| compound | space group | case | functional | remark | result |
|---|---|---|---|---|---|
| a free-standing (101) film of 7 cation layers cut from rutile (P42/mnm) SnO2 | - | bare | LDA on r2SCAN+rVV10 geometries | not checked against measurements | surface energy (mean of both faces) 1.8 J/m2; energy relative to the bulk rutile (P42/mnm) phase 436.6 meV per cation; magnitude of the difference between its faces' vacuum levels 0.00 eV |
| (112̄0) slab in vacuum with 10 cation layers cleaved from bulk wurtzite ZnO (space group P6_3mc) | - | HF coverage of 3 per 29 Å² on each side | PBEsol on r2SCAN+rVV10 geometries | not checked against measurements | surface energy (mean of both faces, relative to the crystal and free HF at 0 K) -1.1 J/m2; energy relative to the bulk wurtzite (P63mc) phase and free HF at 0 K -195.9 meV per cation; energy change from the bare film (per HF taken up, negative if favorable) -1.287 eV |
| a free-standing (-201) film of 6 cation layers cut from β (C2/m) Ga2O3 | - | indexed on a 12.2 × 3.0 × 5.8 Å cell, in-plane lattice relaxed, with areas as cut, bare | LDA on r2SCAN+rVV10 geometries | not checked against measurements | surface energy (mean of both faces) 1.1 J/m2; energy relative to the bulk β (C2/m) phase 254.5 meV per cation; magnitude of the difference between its faces' vacuum levels 0.00 eV |
| free-standing (100) slab of monoclinic (P21/c) Hf₀.₅Zr₀.₅O₂ with 6 cation layers | - | Hf and Zr alternating plane by plane, 1 surface O swapped for 2 F apiece on each side of a cell of area 27 Å² | PBEsol on r2SCAN+rVV10 geometries | not checked against measurements | surface energy (mean of both faces, relative to the crystal and free HF and H2O at 0 K) 0.4 J/m2; energy relative to the bulk monoclinic (P21/c) phase and free HF and H2O at 0 K 110.6 meV per cation; energy change from the bare film (per O replaced by 2 F, taking up HF and giving off H2O, negative if favorable) -2.242 eV; magnitude of the difference between its faces' vacuum levels 0.10 eV |
| vacuum-separated HfO₂ (111) slab containing 8 cation planes and constructed from the nonpolar orthorhombic structure (space group Pbcn) | - | indices in the a, b, c = 4.9, 5.7, 5.2 Å setting, adsorbate-free | r2SCAN on r2SCAN+rVV10 geometries | not checked against measurements | surface energy (mean of both faces) 1.5 J/m2; energy relative to the bulk monoclinic (P21/c) phase 371.8 meV per cation; energy of the crystal that it was cut from relative to the bulk monoclinic (P21/c) phase 92.7 meV per cation; magnitude of the difference between its faces' vacuum levels 0.00 eV |
| orthorhombic PtSi | Pnma | (011) surface, outer planes as cut: Pt2/Si2/Si2/Pt2 at depths of 0.0/0.9/1.9/2.7 Å, axes: 5.7 × 3.6 × 6.0 Å | r2SCAN+rVV10//rev-vdW-DF2 | not checked against measurements | surface energy 2.2 J/m2 |
| tetragonal TaAl₃ | I4/mmm | (110) surface, outer planes as cut: AlTa/Al2/AlTa/Al2 at depths of 0.0/1.4/2.7/4.1 Å, axes: 3.8 × 3.8 × 8.6 Å | rev-vdW-DF2 | not checked against measurements | surface energy (at mid-range chemical potentials) 2.8 J/m2; surface energy (Al-poor limit) 2.6 J/m2; surface energy (Al-rich limit) 2.9 J/m2 |
| MoSi₂ | - | (2 2 1̄) face, C11b structure, unreconstructed, vicinal to (110), second lowest-energy edge termination in PBEsol at midway chemical potentials, whose least coordinated atom is Si with 5 neighbours, stoichiometric | RPBE on rescaled PBEsol geometries | not checked against measurements | surface energy 2.1 J/m2 |
| slab model of the orthorhombic Pca21 ZrO₂ (011) surface (free-standing, 8 cation layers) | - | bulk P ∥ c, 1 × [substitutional N_O on the +P face, H⁺(ads) on the −P face] per 38 Å² cell | LDA on r2SCAN+rVV10 geometries | not checked against measurements | surface energy (mean of both faces, relative to the crystal and free NH3 and H2O at 0 K) 1.9 J/m2; energy relative to the bulk monoclinic (P21/c) phase and free NH3 and H2O at 0 K 595.5 meV per cation; energy of the crystal that it was cut from relative to the bulk monoclinic (P21/c) phase 40.1 meV per cation |
| freestanding corundum-type Al₂O₃ (α phase, R3̄c) nanosheet with (112̄0) faces and a thickness of 6 cation layers | - | indexed in a 4.8 × 4.8 × 13.0 Å basis, double-sided replacement of oxygen with NH, 2 per side per 36 Å² cell | r2SCAN on r2SCAN+rVV10 geometries | not checked against measurements | surface energy (mean of both faces, relative to the crystal and free NH3 and H2O at 0 K) 3.1 J/m2; energy relative to the bulk α (corundum, R-3c) phase and free NH3 and H2O at 0 K 564.4 meV per cation; energy change from the bare film (per O replaced by NH, taking up NH3 and giving off H2O, negative if favorable) 0.846 eV |
| RuAl | Pm-3m | (501) surface, unreconstructed, vicinal to Al-ended (100), lowest-energy edge termination in PBEsol at midway chemical potentials, whose least coordinated atom is Al with 6 neighbours, with 0.5 more Al atoms per period than the crystal and its terraces would have | RPBE on rescaled PBEsol geometries | not checked against measurements | surface energy (chemical potentials midway between the pure elements' limits) 1.4 J/m2 |
| a free-standing (10-10) film of 6 cation layers cut from wurtzite (P63mc) AlN | - | at +2% biaxial strain, bare | r2SCAN+rVV10 | not checked against measurements | surface energy (mean of both faces, relative to the equally strained crystal) 2.3 J/m2; energy relative to the bulk wurtzite (P63mc) phase without strain 412.9 meV per cation; energy of the equally strained crystal that it was cut from relative to the bulk wurtzite (P63mc) phase without strain 21.7 meV per cation; magnitude of the difference between its faces' vacuum levels 0.00 eV |
| VAl3 | I4/mmm | (110) surface, outer planes as cut: AlV/Al2/AlV/Al2 at depths of 0.0/1.3/2.7/4.0 Å, axes: 3.8 × 3.8 × 8.3 Å | r2SCAN+rVV10//rev-vdW-DF2 | not checked against measurements | surface energy (at mid-range chemical potentials) 2.6 J/m2 |
| self-supporting (100)-cut sheet of tetragonal anatase (I41/amd) TiO₂ made up of 8 layers of cations | - | (2×1) surface cell of 72 Å², 7 HF adsorbed per side | r2SCAN on r2SCAN+rVV10 geometries | not checked against measurements | surface energy (mean of both faces, relative to the crystal and free HF at 0 K) -1.0 J/m2; energy change from the bare film (per HF taken up, negative if favorable) -1.132 eV |
| a free-standing (101) film of 6 cation layers cut from rutile (P42/mnm) GeO2 | - | at +2% biaxial strain, bare | LDA on r2SCAN+rVV10 geometries | not checked against measurements | surface energy (mean of both faces, relative to the equally strained crystal) 1.7 J/m2; energy relative to the bulk rutile (P42/mnm) phase without strain 468.0 meV per cation; energy of the equally strained crystal that it was cut from relative to the bulk rutile (P42/mnm) phase without strain 40.8 meV per cation; magnitude of the difference between its faces' vacuum levels 0.00 eV |
| monoclinic AlCu | C2/m | (100) surface, outer planes as cut: Al/Cu/Cu/Al at depths of 0.0/0.9/1.0/1.9 Å, axes: 12.1 × 4.1 × 6.9 Å | optB88-vdW//rev-vdW-DF2 | not checked against measurements | surface energy 1.6 J/m2 |
| orthorhombic Ni₂Si | Pnma | (102) surface, outer planes as cut: Ni2/Ni2/Ni/Ni at depths of 0.0/0.3/0.8/1.2 Å, axes: 5.0 × 3.7 × 7.0 Å | RPBE//rev-vdW-DF2 | not checked against measurements | surface energy (at mid-range chemical potentials) 2.0 J/m2 |
| cubic Mo | Im3̄m | (4 3 1̄) face, stepped surface with (110) terraces, unreconstructed | r2SCAN+rVV10 on rescaled PBEsol geometries | not checked against measurements | surface energy 3.6 J/m2 |
| orthorhombic HfSi | Pnma | (110) surface, outer planes as cut: Hf/Hf/Si/Si at depths of 0.0/0.5/0.9/1.2 Å, axes: 6.9 × 3.8 × 5.2 Å | rev-vdW-DF2 | not checked against measurements | surface energy (at mid-range chemical potentials) 2.5 J/m2; surface energy (Si-poor limit) 2.4 J/m2; surface energy (Si-rich limit) 2.7 J/m2 |
| RhSi | Pnma | (101) surface, outer planes as cut: Si/Rh2/Rh2/Si at depths of 0.0/0.2/1.9/2.2 Å, axes: 5.6 × 3.1 × 6.4 Å | rev-vdW-DF2 | not checked against measurements | surface energy (at mid-range chemical potentials) 2.8 J/m2; surface energy (Si-poor limit) 2.5 J/m2; surface energy (Si-rich limit) 3.1 J/m2 |
| orthorhombic Rh₂Si | Pnma | (100) surface, outer planes as cut: Rh/Rh/Rh/Si at depths of 0.0/0.3/1.0/1.3 Å, axes: 5.5 × 3.9 × 7.4 Å | r2SCAN+rVV10//rev-vdW-DF2 | not checked against measurements | surface energy (at mid-range chemical potentials) 2.9 J/m2 |
| hexagonal NbSi₂ | P6₄22 | (101̄2) surface, outer planes as cut: Si/Si2/Si/NbSi at depths of 0.0/0.5/0.9/1.3 Å | RPBE//rev-vdW-DF2 | not checked against measurements | surface energy (at mid-range chemical potentials) 1.9 J/m2 |
| free-standing (100) film of 7 cation layers cut from body-centred tetragonal (P42/mnm) GaN | - | indices in the a, b, c = 5.5, 5.5, 3.2 Å setting, adsorbate-free | r2SCAN+rVV10 | not checked against measurements | surface energy (mean of both faces) 1.5 J/m2; energy relative to the bulk wurtzite (P63mc) phase 357.6 meV per cation; energy of the crystal that it was cut from relative to the bulk wurtzite (P63mc) phase 125.9 meV per cation; magnitude of the difference between its faces' vacuum levels 0.00 eV |
| CoSi2 | Fm-3m | (111) surface, outer planes as cut: Si/Si/Co/Si at depths of 0.0/1.5/2.3/3.1 Å | rev-vdW-DF2 | not checked against measurements | surface energy (at mid-range chemical potentials) 2.0 J/m2; surface energy (Si-poor limit) 2.1 J/m2; surface energy (Si-rich limit) 1.9 J/m2 |